We ran PBEsol on tetragonal RuRh4Al5 [P4/mmm] and found that its bulk modulus is 214 GPa.

When a Si_As center (site 3 of 3) in orthorhombic In6AlPAs6 [Imm2] (1 in every 12 substituted) is calculated with PBEsol, the calculated HOMO-LUMO energy gap ΔE_HL is 0.000 eV.

When trigonal Rb2LiRhH6 [P-3m1] is calculated with HSE06, the calculated minimum vertical band gap is 4.654 eV.

When the orthorhombic ordered Sb2Se1.5Te1.5 (010) surface [Immm] (9.1 Å thick film) is calculated with BLYP, the N(E) within ~0.2 eV of E_F is 0.569 states/eV per atom.

When a Lu_Mo center in tetragonal barium molybdate (1 in every 4 substituted) is calculated with AM05 (remark: doubtful: it includes the strain energy of another functional's geometry), the substitution energy is 4.87 eV.

When a 2D sheet of orthorhombic WSSe [Pnma] (1-layer) is calculated with HSE06+D3(BJ), the ionization potential (IP) is 5.74 eV.

When the orthorhombic Ir5Rh (110) surface [Amm2] (3.5 Å thick film) is calculated with PET-OMat-S (machine-learned potential), the surface energy γ is 2.55 J/m².

When Al2TeSe4 [I4/m] is calculated with r2SCAN, the mean atomic volume is 26.9 A^3/atom.

We ran PBEsol on the (11-20) surface of Ta2AlC MAX phase [P63/mmc] (7.7 Å film) and found that its work function is 3.83 eV.

When the monoclinic ScBiO3 (001) surface [P21/c] (11.3 Å thick film) is calculated with TM, the ionization potential (IP) is 5.43 eV.

When orthorhombic SrPdGa4 [Cmcm] is calculated with PBEsol, the bulk modulus is 68 GPa.

When tetragonal ScPt2Si2 [P4/nmm] is calculated with r²SCAN+rVV10, the N(E) within ~0.4 eV of E_F is 0.429 states/eV per atom.

When a neutral Na vacancy in NaCaCoH6 [F-43m] (36-atom cell, from the pure elements) is calculated with LDA (remark: doubtful: it includes the strain energy of another functional's geometry), the formation energy is 3.61 eV.

When tetragonal KLi2NiO2 [I4/mmm] is calculated with r2SCAN, the mean atomic volume is 12.7 A^3/atom.

We ran HSE06 on the (110) surface of Hf4IrAu [P4/mmm] (9.1 Å film) (remark: doubtful: it includes the strain energy of another functional's geometry) and found that its surface energy γ is 1.92 J/m².

We ran PET-OMat-S (machine-learned potential) on a Bi_Ag center in cubic PtAg3 [Pm-3m] (1 in every 24 substituted) and found that its substitution energy is 0.01 eV.

When a neutral V_Zr center in rhombohedral Hf5ZrN6 [R32] (supercell of 48 atoms) is calculated with vdW-DF2, the N(E) within ~0.4 eV of E_F is 0.258 states/eV per atom.

When a neutral Pt-on-Au antisite (next to 8 Au and 4 Pt) in PtAu3 [Pmmm] (32-atom cell) is calculated with v2-sregTM, the N(E) within ~0.4 eV of E_F is 0.459 states/eV per atom.

When the tetragonal Nb3Ni2 (110) surface [I4/mmm] (9.0 Å thick film) is calculated with HSE06 (remark: doubtful: it includes the strain energy of another functional's geometry), the surface energy γ is 2.24 J/m².

We ran HSE06 on LiInTe2 [Pnnm] and found that its mean atomic volume is 27.3 A^3/atom.

When the rhombohedral LaZnAsN (11-20) surface [R3m] (7.9 Å thick film) is calculated with mBEEF (remark: doubtful: it includes the strain energy of another functional's geometry), the surface energy γ is 0.70 J/m².

We ran r²SCAN+rVV10 on a Pt_Fe center (next to 1 Al and 13 Fe) in tetragonal Fe8Al [I4/mmm] (1 in every 24 substituted) (remark: doubtful: it includes the strain energy of another functional's geometry) and found that its substitution energy is -0.80 eV.

We ran HSE06 on tetragonal Na2SrCoO4 [I-4] and found that its maximum atom-resolved spin moment is 2.266 μ_B.

We ran r2SCAN on the orthorhombic VCr2 (010) surface [Cmcm] (18.2 Å thick film) and found that its surface energy γ is 3.25 J/m².

When an Ir_Pt center (4-fold site) in tetragonal Y2FePt3Ge4 [P-4m2] (1 in every 12 substituted) is calculated with r2SCAN, the N(E) within ~0.4 eV of E_F is 0.441 states/eV per atom.

When a neutral Nb-on-Ge antisite (next to 8 Ge, 2 Nb, 1 Si and 3 Ti) in Ti3NbGe5Si3 [P2] (36-atom cell, from the pure elements) is calculated with HSE06 (remark: doubtful: it includes the strain energy of another functional's geometry), the formation energy is 1.30 eV.

We ran HSE06 on a neutral Mn vacancy (site 1 of 3) in Mn4CrO8 [C2/m] (26-atom cell, from the pure elements) (remark: not the ground state; doubtful: it includes the strain energy of another functional's geometry) and found that its formation energy is 5.74 eV.

When a neutral V_La center in monoclinic LaAlGeO5 [C2/c] (supercell of 32 atoms) is calculated with HISS, the calculated width of the largest electronic gap close to E_F is 3.128 eV, the calculated HOMO-LUMO energy gap ΔE_HL is 3.056 eV, the total spin moment m_s of the cell is 3 μ_B and the maximum atom-resolved spin moment is 0.781 μ_B.

We ran HSEsol on the monoclinic barium metavanadate (010) surface [P21/c] (10.6 Å thick film) and found that its ionization potential (IP) is 7.50 eV.

We ran HSE06 on the rhombohedral vanadium(III) sulfide (10-11) surface [R-3c] (4.6 Å thick film) (remark: doubtful) and found that its ionization potential (IP) is 5.89 eV.

We ran PET-OMat-S (machine-learned potential) on a Zr_Sc center in tetragonal Sc2NiAl8 [P4/mmm] (1 in every 8 substituted) and found that its substitution energy is -0.13 eV.

When a 2D sheet of monoclinic ZrTeS4 [C2/m] (1-layer) is calculated with HSE06+D3, the electron affinity is 4.53 eV.